First-principles data

hexagonal ReMo3S8 (space group P-6m2) by GFN1-xTB (tight binding) (remark: doubtful: it relaxed to a cell whose proportions differ from the given one's by over 8%) => bulk modulus 53 GPa
InSe, 2D sheet by PBEsol+D3(BJ) => VBM depth below vacuum 6.1 eV
Bi2S3, sheet by r2SCAN meta-GGA => average distance from each atom to its closest neighbor 2.623 angstrom, separation of the outermost nuclei along the surface normal 6.356 angstrom, lattice parameter a 4.012 angstrom, unit-cell edge length b 9.342 angstrom, average distance from the S site to its first coordination shell 2.740 angstrom
ZrMo3S8 (space group Pmm2), +2.4% biaxial strain in the (010) plane, other dimensions held by PBE+D3(BJ) (remark: doubtful: the average over energy may be far from the value at the Fermi level itself, and can even change the other way) => electronic density of states near the Fermi level (within about 0.4 eV) 0.311 states/eV per atom
YScIn2N4 (space group Pmm2) by PET-OMat-S (machine-learned potential) => atomic volume 13 Å³/atom
CdHg4S5 (space group I-4m2), +4.5% uniaxial strain along [110] by Stillinger-Weber (force field) => atomic volume 25 Å³/atom
monoclinic GaScSi2O7 (space group C2) by DFT (PBE) => harmonic mean of the directional hole effective masses 2.198 m_0
tetragonal Co3Nb2Ta (space group P4/mmm), spins ferromagnetic by r2SCAN meta-GGA => magnetic moment per atom 0.9 μB per atom
hexagonal NbC (space group P6_3/mmc) by SCAN => electronic density of states near the Fermi level (within about 0.2 eV) 0.394 states/eV per atom, avg. Fermi velocity v_F 5.445 10⁵ m/s
YTaBr2Cl6 (space group P1), -0.5% uniaxial strain along [001] by PBE+D3(BJ) (remark: doubtful) => harmonic mean of the directional hole effective masses 2.395 m_0
orthorhombic CoTaP (space group Pnma) by DFT (PBE) => magnetic moment per atom 0.0 μB per atom
hexagonal Nb2VCN2 (space group P-6m2) by r2SCAN meta-GGA => density 7.408 g/cc, average distance from each atom to its closest neighbor 2.164 angstrom, lattice parameter a 2.924 angstrom, lattice parameter c 8.377 angstrom, average distance from the V site to its 6 nearest neighbors 2.114 angstrom
beta-GaAlO3 (space group C2/m), +1.2% biaxial strain in the (010) plane by MACE-MPA-0+D3(BJ) (machine-learned potential) => strain-induced change in total energy 3.263 meV atom⁻¹, ⟨σ_∥⟩ (tension positive) 4.199 GPa
trigonal RuTaN2 (space group P3m1), at 10 GPa by CHGNet 0.3.0 (machine-learned potential) => atomic volume 11 Å³/atom
orthorhombic VTi2TaSi4 (space group Pmmm), -3.6% biaxial strain in the (001) plane by r2SCAN meta-GGA => electronic density of states near the Fermi level (within about 0.2 eV) 0.511 states/eV per atom
orthorhombic CuZn4Ca (space group Cmmm), +1.5% biaxial strain in the (001) plane by DFT (PBEsol) => atomic volume 17 Å³/atom
Ga3Al5N8 (space group P3m1), P3m1 order with 12% unlike pairs by HSE06@PBE => computed bandgap 4.0 eV
Hg2ZnTe3 (space group Imm2), -0.75% biaxial strain in the (010) plane by PET-OMAD-S+D3(BJ) (machine-learned potential) => strain-induced change in total energy 0.751 meV atom⁻¹, ⟨σ_∥⟩ (tension positive) -0.517 GPa
rhombohedral Bi2Te3 (space group R-3m), -1.6% biaxial strain in the (0001) plane by PET-OMAD-S+D3(BJ) (machine-learned potential) (remark: without LO-TO splitting) => ω_max(Γ) 143 cm-1; vs experiment: unstrained Bi2Te3 (R-3m): highest zone-centre phonon 134 cm⁻¹ (single crystal, 298 K, A1g Raman mode, bulk, Raman spectroscopy)
H2SO3 (space group P1) by r²SCAN+D3(BJ) => conduction-band effective mass 1.45 m_0
monoclinic SnAl2Ba3O8 (space group Cm) by SevenNet-0 (machine-learned potential) => atomic volume 14 Å³/atom
SnSiO4 (space group I-4m2) by DFT (PBEsol) => harmonic mean of the directional hole effective masses 2.753 m_0
trigonal AlGaNP (space group P3m1), +1.6% biaxial strain in the (0001) plane by SevenNet-l3i5 (machine-learned potential) => strain-induced change in total energy 3.653 meV atom⁻¹, ⟨σ_∥⟩ (tension positive) 2.397 GPa
PdRu3Si4 (space group Amm2), on the lattice of PdNi3Si4 by DFT (PBE) => electronic density of states near the Fermi level (within about 0.2 eV) 0.650 states/eV per atom